DFT results

- Pd$_{2}$V (Immm, no. 71), -2.4% uniaxial strain parallel to [001]: r²SCAN+SOC density of states within about 0.2 eV of the Fermi level 0.807 states/eV per atom, mean Fermi velocity 4.188 10⁵ m/s, energy relative to the unstrained cell 5.065 meV/atom, uniaxial stress, positive in tension -4.957 GPa